Ru(cyclo[CCHCHCHCH])/Ru(10-15) by rev-vdW-DF2 -> nearest-neighbor distance from adsorbate Ru to surface Ru 2.47 Å, d_min(C–Ru), adsorbate C to surface Ru 2.15 Å, Ru-C bond length of the adsorbed species 2.07 Å, largest C-C bond length inside the adsorbate 1.47 Å